First-principles data

tetragonal In3RuY4 (P4/mmm); r2SCAN; formation energy: -0.57 eV per atom
Cs2SiH6 (Fm-3m); HSE06; calculated band gap: 3.41 eV
cubic Al3InP4 (P-43m); r2SCAN+rVV10; density: 3.07 g/cm³; energy above competing phases: 11 meV/atom; cohesive energy: 4.13 eV/atom
orthorhombic Ba2Cu4O8Y (Cmmm); r2SCAN; shear modulus: 51 GPa; Young's modulus: 133 GPa